compound & symmetry & measured & theory & shear modulus of elasticity [GPa] & Young's modulus (Y) [GPa] \\
\hline
monoclinic WNbO$_{4}$ & #4 & - & r2SCAN & 117 & 307 \\
trigonal Pb$_{2}$PoS & #164 & - & r2SCAN & 21 & 54 \\
Cs2Cu3SbF11 & Cm & - & r²SCAN+U & 18 & 46 \\
CaMnBeP2 & P-3m1 & - & r2SCAN & 51 & 125 \\
rhombohedral aluminum oxide & #166 & Al2O3 (phase not stated): shear modulus = 148 GPa (ceramic), Young's modulus = 380 GPa (fiber) & r2SCAN & 49 & 123 \\
tetragonal magnesium sulphide & #140 & - & r2SCAN & 16 & 44 \\
tetragonal Sn$_{5}$Pd$_{4}$Fe$_{2}$Ti$_{2}$Zr$_{3}$ & #137 & - & PBEsol & 62 & 161 \\
Cs2Pb2O3 & I213 & - & r²SCAN+rVV10 & 10 & 26 \\
Lu(BH4)3 & Fm-3c & - & r2SCAN & 22 & 54 \\
tetragonal RuCoBaO$_{5}$ & #131 & - & r2SCAN & 39 & 104 \\
hexagonal ZnTi$_{3}$C$_{2}$ & #194 & - & PBEsol & 89.3 & 225 \\
orthorhombic SnInLiP$_{2}$S & #29 & - & r2SCAN & 24 & 60 \\
orthorhombic copper(II) pyroarsenate & #43 & - & r²SCAN+U & 39 & 104 \\
hexagonal PtSrAs & #194 & - & r2SCAN & 34 & 90 \\
triclinic Th$_{4}$CeLa$_{2}$O$_{13}$ & #1 & - & r2SCAN & 73 & 190 \\
ZrCo3Ga2 & P-3m1 & - & r2SCAN & 81 & 206 \\
cubic PbHgPd$_{2}$ & #225 & - & r²SCAN+rVV10 & 22 & 62 \\
orthorhombic MoNa$_{3}$N$_{3}$ & #36 & - & r2SCAN & 31 & 79 \\
monoclinic magnesium dimolybdate & #14 & - & r²SCAN+rVV10 & 17 & 39 \\
orthorhombic tantalum dioxide & #71 & - & r²SCAN+rVV10 & 108 & 268 \\
tetragonal V$_{3}$YSr$_{8}$O$_{16}$ & #87 & - & r²SCAN+U & 63 & 161 \\
orthorhombic FeMnSiO$_{4}$ & #62 & - & r2SCAN & 48 & 128 \\
rhombohedral indium monoselenide & - & - & r²SCAN+rVV10 & 16 & 40 \\
Mg5Ni3O8 & I4/mmm & - & r2SCAN & 123.1 & 301 \\